{"formula": "Ag1 Br3 Cu2", "sg": "Cmcm", "xc": "DFT (PBEsol)", "mean electron effective mass [m_e]": 0.28}
{"formula": "CsNaF2", "sg": "R-3m", "case": "+1.5% biaxial strain in the (0001) plane", "xc": "revPBE", "mean electron effective mass [m_e]": 0.47}
{"formula": "B1 Ga2 P4 Sc1", "sg": "Pm", "xc": "DFT (PBE)", "remark": "doubtful", "mean electron effective mass [m_e]": 0.48}
{"formula": "ordered Ba0.5Ca0.5HfO3", "sg": "Pm", "case": "uniaxially strained by +2.25% along [010]", "xc": "DFT (PBEsol)", "mean electron effective mass [m_e]": 0.55}
{"formula": "SnGeO4", "sg": "Pnc2", "case": "+1.5% biaxial strain in the (001) plane", "xc": "rev-vdW-DF2", "mean electron effective mass [m_e]": 0.16}
{"formula": "In1 O7 Sc1 Si1 Ti1", "sg": "P1", "case": "lattice fixed to that of ScInGeSiO7", "xc": "DFT-LDA", "mean electron effective mass [m_e]": 0.79}
{"formula": "Al2 Ba1 O6 Zr1", "sg": "P4/mmm", "case": "lattice fixed to that of BaAl2TiO6", "xc": "DFT (PBE)", "mean electron effective mass [m_e]": 0.62}
{"formula": "Cd5ZnS2Se4", "sg": "P3m1", "xc": "DFT (PBEsol)", "mean electron effective mass [m_e]": 0.07}
{"formula": "calcite-type ZnCO3", "case": "at p = 5 GPa", "xc": "optB88-vdW", "mean electron effective mass [m_e]": 0.71}
{"formula": "O8 Si1 Ti3", "sg": "C2/m", "xc": "DFT (PBE)", "remark": "doubtful", "mean electron effective mass [m_e]": 0.92}
{"formula": "Al3 As1 P2", "sg": "Imm2", "xc": "PBEsol+D3", "remark": "doubtful", "mean electron effective mass [m_e]": 0.31}
{"formula": "ordered Si0.5Ge0.5", "sg": "Cm", "case": "uniaxially strained by +2.4% along [010]", "xc": "rVV10", "mean electron effective mass [m_e]": 0.29}